1. gaseous TiOF2, name: difluorooxotitanium: ωB97M-V without VV10//ωB97X-D3(BJ) (remark: not checked against measurements) mean static electronic polarizability ⟨α⟩ 4.68 Å³
2. gaseous SiCl3(OMe), name: trichloro(methoxy)silane: ωB97M-V without VV10//ωB97X-D3(BJ) (remark: not checked against measurements) mean static electronic polarizability ⟨α⟩ 11.8 Å³
3. gaseous W(C6H6)2, name: bis(benzene)tungsten: ωB97M-V without VV10//ωB97X-D3(BJ) (remark: not checked against measurements) mean static electronic polarizability ⟨α⟩ 25.5 Å³
4. gaseous BHF2, name: difluoroborane: ωB97M-V without VV10//ωB97X-D3(BJ) (remark: not checked against measurements) mean static electronic polarizability ⟨α⟩ 2.48 Å³
5. gaseous ZrCp2Cl, name: chlorobis(cyclopentadienyl)zirconium: ωB97M-V without VV10//ωB97X-D3(BJ) (remark: not checked against measurements) mean static electronic polarizability ⟨α⟩ 22.9 Å³
6. gaseous ZnPh2, name: diphenylzinc: ωB97M-V without VV10//ωB97X-D3(BJ) (remark: not checked against measurements) mean static electronic polarizability ⟨α⟩ 25.0 Å³
7. gaseous InCl2(NHtBu), name: (tert-butylamido)dichloroindium: ωB97M-V without VV10//ωB97X-D3(BJ) (remark: not checked against measurements) mean static electronic polarizability ⟨α⟩ 18.2 Å³
8. gaseous H2CN, name: methaniminyl radical: ωB97M-V without VV10//ωB97X-D3(BJ) (remark: not checked against measurements) mean static electronic polarizability ⟨α⟩ 3.04 Å³